First-principles data

Compound	Case	Theory	Remark	Result
bare (111) face of copper	reaction [C6H6N]* + Si(NCO)4 → NCO* + [C6H6N]Si(NCO)3 at a full inhibitor layer of aniline (bound by aniline → C6H6N* + ½ H2; 5.4 per nm²), in-plane cell area 1.48 nm², pressure of the gas 10 Pa	transition-state theory on r2SCAN+rVV10	not checked against measurements; a higher saddle may lie on the way; a surface atom is drawn up, over an unknown barrier; an unconfirmed saddle; the separated products may be too high; with estimated vibrations	log10 of the net rate per site in s⁻¹ at 150 °C, ignoring competing reactions -23.2; log10 of the net rate per site in s⁻¹ at 250 °C, ignoring competing reactions -19.2; log10 of the net rate per site in s⁻¹ at 350 °C, ignoring competing reactions -16.4
Ru(0001) with a (2×2) overlayer of 0.25 ML O in hcp hollow sites	reaction [C2H6N]* + Ru(EtCp)2 → EtCp* + [C2H6N]Ru(EtCp) (Ru(EtCp)2 = bis(ethylcyclopentadienyl)ruthenium) at a full inhibitor layer of (dimethylamino)trimethylsilane (bound by SiMe3(NMe2) → SiC3H9* + C2H6N*; 1.1 per nm²), 1.76 nm² supercell	rev-vdW-DF2//r2SCAN+rVV10	not checked against measurements; a lower path may exist; a structure isn't fully relaxed; from a constrained structure, not a true saddle	transition-state energy relative to the separated reactants 2.55 eV; E<sub>a</sub> from the adsorbed state 3.38 eV
OH-terminated amorphous SiO<sub>2</sub> (4.1 OH nm⁻²)	reaction O-[C3H9Si]* + Y(MeCp)3 → O-Y(MeCp)2* + [C3H9Si]MeCp (Y(MeCp)3 = tris(methylcyclopentadienyl)yttrium) at a full inhibitor layer of (dimethylamino)trimethylsilane (bound by SiMe3(NMe2) + H* → SiC3H9* + C2H7N; 2.8 per nm²), 1.45 nm² supercell	r2SCAN+rVV10	not checked against measurements; a spectator ligand has slipped on or left its metal; one patch of a glass that a learned potential made; the slab has a lower form	reaction energy from the separated reactants to the adsorbed products 2.37 eV
OH-terminated amorphous HfO<sub>2</sub> (6.7 OH nm⁻²)	reaction O-H* + Hf(MeCp)2Me(OMe) → O-Hf(MeCp)2(OMe)* + CH4 (Hf(MeCp)2Me(OMe) = methoxo(methyl)bis(methylcyclopentadienyl)hafnium) at a full inhibitor layer of ethanol (bound by EtOH + OH* → C2H5O* + H2O; 5.9 per nm²), 1.19 nm² supercell	ωB97M-V//r2SCAN+rVV10	not checked against measurements; a higher saddle may lie on the way; a surface atom is drawn up, over an unknown barrier; an unconfirmed saddle; one patch of a glass that a learned potential made	transition-state energy relative to the separated reactants 2.57 eV; E<sub>a</sub> from the adsorbed state 3.59 eV; ΔE<sub>TS</sub>, inhibited minus uninhibited surface, each at its best site 3.06 eV
amorphous MoO3 with 4.1 OH per nm² (a model of molybdenum's native oxide), carrying the product of O-H* + Ru(tmm)(CO)3 → O-Ru(CO)3(tmm·H)*	reaction Ru(CO)3(tmm·H)* + H2 → Ru(CO)2(tmm·H)(H2)* + CO, in-plane cell area 1.46 nm², pressure of the gas 10 Pa	transition-state theory on optB88-vdW//r2SCAN+rVV10	not checked against measurements; one patch of a glass that a learned potential made; the ligand could probably leave far faster unaided; with estimated vibrations	log10 of the net rate per site in s⁻¹ at 150 °C, ignoring competing reactions -9.9; log10 of the net rate per site in s⁻¹ at 250 °C, ignoring competing reactions -6.9; log10 of the net rate per site in s⁻¹ at 350 °C, ignoring competing reactions -4.8; log10 of the net rate per site in s⁻¹ at 450 °C, ignoring competing reactions -3.3
bare TiN(100) slab	reaction Mo(CO)6 → Mo(CO)5* + CO* at a full inhibitor layer of 1,2,4-triazole (bound by triazole → C2H2N3* + ½ H2; 5.6 per nm²), 1.78 nm² supercell	rev-vdW-DF2//r2SCAN+rVV10	not checked against measurements; from a constrained structure, not a true saddle; its electronic state is in doubt	transition-state energy relative to the separated reactants 4.16 eV; E<sub>a</sub> from the adsorbed state 4.70 eV; ΔE<sub>TS</sub>, inhibited minus uninhibited surface, each at its best site 4.73 eV
bare (110) face of molybdenum	reaction Mo(CO)6 → Mo(CO)5* + CO* at a full inhibitor layer of diethyl sulfide (bound by Et2S → C2H5S* + C2H5*; 2.6 per nm²), 1.54 nm² supercell	rev-vdW-DF2//r2SCAN+rVV10	not checked against measurements; other bonds change too; the inhibitors move aside, over an unknown barrier	reaction energy from the separated reactants to the adsorbed products -1.91 eV
wurtzite CoO(0001) with 5.7 bridging OH per nm² (a model of cobalt's native oxide)	reaction Ru(PhEt)(Et-chd) → Ru(PhEt)* + Et-chd (Ru(PhEt)(Et-chd) = (1-ethyl-1,4-cyclohexadiene)(ethylbenzene)ruthenium), 1.40 nm² cell	HSE06-D3(BJ)//r2SCAN+rVV10	r2SCAN+rVV10 missed its lab check on barriers; a lower path may exist; crowded by its periodic images	E<sub>a</sub> from the adsorbed state 1.44 eV
a-Al<sub>2</sub>O<sub>3</sub> (F coverage: 7.2 nm⁻²)	reaction Hf(NEtMe)4 → Hf(NEtMe)3* + NEtMe* (Hf(NEtMe)4 = tetrakis(ethylmethylamido)hafnium), in-plane cell area 2.22 nm², pressure of the gas 10 Pa	transition-state theory on HSE06-D3(BJ)//r2SCAN+rVV10	r2SCAN+rVV10 missed its lab check on sticking probabilities; one patch of a glass that a learned potential made; the slab has a lower form	log10(k<sub>rev</sub>/s⁻¹) at 250 °C -8.0; log10 of the reaction probability at 250 °C 0.0
hydroxylated wurtzite ZnO(0001) (5.6 bridging OH/nm²)	tricarbonyl(trimethylenemethane)ruthenium adsorbed on a full inhibitor layer of (dimethylamino)trimethylsilane (bound by SiMe3(NMe2) + H* → SiC3H9* + C2H7N; 2.8 per nm²), less one molecule per cell,, 1.44 nm² supercell	transition-state theory on ωB97M-V//r2SCAN+rVV10	not checked against measurements; the polar slab has an unscreened field; with estimated vibrations	Arrhenius activation energy E<sub>a</sub>,des for desorption of the intact molecule, T = 250 °C 0.79 eV; common logarithm of k<sub>des</sub> in s⁻¹ for the molecularly adsorbed species leaving intact at 150 °C 8.1; common logarithm of k<sub>des</sub> in s⁻¹ for the molecularly adsorbed species leaving intact at 250 °C 10.0; common logarithm of k<sub>des</sub> in s⁻¹ for the molecularly adsorbed species leaving intact at 350 °C 11.2
hydroxyl-covered hexagonal La<sub>2</sub>O<sub>3</sub>(0001) (OH coverage 10.0 nm⁻²)	reaction [C6H6N]* + MoO2Cl2 → Cl* + [C6H6N]MoO2Cl at a full inhibitor layer of aniline (bound by aniline + OH* → C6H6N* + H2O; 3.3 per nm²), 1.20 nm² supercell	optB88-vdW//r2SCAN+rVV10	not checked against measurements; other bonds change too; the slab has a lower form; the surface has many forms, and lower ones may exist	reaction energy from the separated reactants to the adsorbed products -1.71 eV
a-WO<sub>3</sub> (4.1 OH nm⁻²), modelling the native oxide of tungsten, bearing the surface product of O-H* + MoO<sub>2</sub>Br<sub>2</sub> → O-MoO<sub>2</sub>Br* + HBr	reaction MoO2Br* + H2 → (MoO2Br·H2)* (with its H-H bond parted), 1.46 nm² supercell	HSE06-D3(BJ)//r2SCAN+rVV10	not checked against measurements; one patch of a glass that a learned potential made; the path was followed in a higher electronic state	reaction energy from the separated reactants to the adsorbed products -0.62 eV
NH<sub>2</sub>/NH-terminated amorphous Si<sub>3</sub>N<sub>4</sub> (4.3 NH<sub>2</sub>/nm², 4.3 NH/nm²)	reaction N-H* + Ru(EtCp)2 → N-Ru(EtCp)* + EtCpH (Ru(EtCp)2 = bis(ethylcyclopentadienyl)ruthenium) at a full inhibitor layer of pinacolborane (bound by HBpin + H* → BC6H12O2* + H2; 1.7 per nm²), in-plane cell area 1.16 nm², pressure of the gas 10 Pa	transition-state theory on r2SCAN+rVV10	not checked against measurements; its edge-sharing tetrahedra may be unusually reactive; one patch of a glass that a learned potential made; the slab has a lower form; with estimated vibrations	Arrhenius activation energy of the surface reaction starting from the adsorbed state at 250 °C 2.50 eV; log10 of the frequency factor for reaction of the adsorbed molecule in s⁻¹ at 250 °C 12.9; common logarithm of the forward reaction rate coefficient (per second, from the adsorbed state) at 250 °C -11.2; log10(k<sub>rev</sub>/s⁻¹) at 250 °C 9.7; k<sub>B</sub> T² d ln k<sub>des</sub>/dT for the gaseous product at 250 °C 1.06 eV; log10 of the pre-exponential factor for product desorption in s⁻¹ at 250 °C 18.4
amorphous-like RuO<sub>2</sub> layer on Ru(0001) with 3.8 surface OH per nm² (modelling Ru's native oxide)	reaction Ru(tmm)(CO)3 → Ru(tmm)(CO)2* + CO (Ru(tmm)(CO)3 = tricarbonyl(trimethylenemethane)ruthenium) at a full inhibitor layer of pyridine (bound by pyridine → pyridine*; 1.9 per nm²), less one molecule per cell,, 1.57 nm² supercell	r2SCAN+rVV10	not checked against measurements; from a constrained structure, not a true saddle; one patch of a glass that a learned potential made; the products lie above the transition state	transition-state energy relative to the separated reactants -0.17 eV; ΔE<sub>TS</sub>, inhibited minus uninhibited surface, each at its best site -0.49 eV
bare (110) face of tungsten	reaction [C4H9S]* + MoCp2H2 → H* + [C4H9S]MoH(C5H5)2 (MoCp2H2 = bis(cyclopentadienyl)dihydridomolybdenum) at a full inhibitor layer of butanethiol (bound by BuSH → C4H9S* + ½ H2; 6.1 per nm²), in-plane cell area 1.48 nm², pressure of the gas 10 Pa	transition-state theory on r2SCAN+rVV10	not checked against measurements; from a constrained structure, not a true saddle; the final products' energy is unknown; with estimated vibrations	log10 of the net rate per site in s⁻¹ at 150 °C, ignoring competing reactions -71.4; log10 of the net rate per site in s⁻¹ at 250 °C, ignoring competing reactions -58.0; log10 of the net rate per site in s⁻¹ at 350 °C, ignoring competing reactions -48.8
(NH<sub>2</sub> + H)/Si(100)-(2×1) (1 NH<sub>2</sub> and 1 H per dimer, all NH<sub>2</sub> on the same side of the row)	reaction Si-H* + Ru(tmm)(CO)3 → Si-Ru(CO)3(tmm·H)* (Ru(tmm)(CO)3 = tricarbonyl(trimethylenemethane)ruthenium), 1.18 nm² supercell	rev-vdW-DF2//r2SCAN+rVV10	r2SCAN+rVV10 missed its lab check on barriers; from a constrained structure, not a true saddle	E<sub>a</sub> from the adsorbed state 1.70 eV; transition-state energy relative to the separated reactants 1.24 eV
Si<sub>0.5</sub>Ge<sub>0.5</sub>(100) terminated with OH on the Si atom and H on the Ge atom of every dimer, on alternate sides of the row	reaction MoO2Cl2 → MoO2Cl* + Cl* (opening one of the surface's Si-Ge bonds), in-plane cell area 1.22 nm², pressure of the gas 10 Pa	transition-state theory on optB88-vdW//r2SCAN+rVV10	r2SCAN+rVV10 missed its lab check on sticking probabilities; a lower, reacted state exists; its electronic state is in doubt; one random arrangement of the alloy; other bonds change too; with estimated vibrations	common logarithm of the forward reaction rate coefficient (per second, from the adsorbed state) at 250 °C 6.8